Simulation summary

When aluminum ad-atom on a free-standing GaSe sheet one layer thick is calculated with DFT-HSE06 (remark: such sites, shapes and spins missed their lab check), the height of aluminum above the surface atomic plane of the 2D layer (charge state +1) is 1.98 Å, the q<sub>Bader</sub>(Al), charge state +1 is 0.79 e, the total magnetic moment (spin only) in charge state 0 is 1 Bohr magnetons, the shortest Al–Se interatomic distance at charge 0 is 2.83 Å, the height of aluminum above the surface atomic plane of the 2D layer (charge state 0) is 1.99 Å and the q<sub>Bader</sub>(Al), charge state 0 is 0.69 e.